When Ca2Al3GaB4O14 [R3] is calculated with HSE06 (remark: doubtful: it includes the strain energy of another functional's geometry), the ΔH_mix relative to CaAl2B2O7 (R-3c) and CaGa2B2O7 (R-3c) is -0.335 meV/atom. When a neutral Te-on-Hg antisite (next to 2 S and 2 Te) in Hg2Zn2STe3 [Cm] (32-atom cell, from the pure elements) is calculated with r2SCAN+D3(BJ)-ATM (remark: doubtful: it includes the strain energy of another functional's geometry), the E_f is 1.60 eV. When Ti2CuAl [P2_1/m] is calculated with PET-OMat-S (machine-learned potential), the heat of formation is -0.21 eV per atom. We ran r2SCAN on Y2SnN (11-20) [P6_3/mmc] (8.7 Å film) and found that its surface energy γ is 1.21 J m⁻². When neutral antisite W on the Nb sublattice (W_Nb) in NbW2Mo5 [I4/mmm] (32-atom cell, from the pure elements) is calculated with PBEsol, the E_f is 0.41 eV. When ordered Ge0.5Si0.5O2 [Pmmm] is calculated with PBEsol, the average electron effective mass is 0.34 m_0. We ran r2SCAN+rVV10 on Na2CdSiSe4 [I-42m] and found that its direction-averaged hole mass m_h (harmonic mean) is 0.886 m_0. When the (001) surface of MgB2C2 [Pnnm] (6.9 Å film) is calculated with PBEsol, the VBM depth below vacuum is 5.03 eV. When HfZrMoN3 [P6_3mc] is calculated with r2SCAN, the near-Fermi-level density of states (DOS, window half-width ≈ 0.4 eV) is 0.458 states/eV per atom. When Ag5Al2 [P-1] is calculated with HSEsol, the near-Fermi-level density of states (DOS, window half-width ≈ 0.4 eV) is 0.237 states/eV per atom. We ran LDA on Cd4HgSeTe4 [Cm] and found that its heat of formation is -0.35 eV per atom. We ran HSE06 on Y6AuAg5 (001) [P2/m] (15.2 Å film) and found that its calculated energy band gap is 0.00 eV.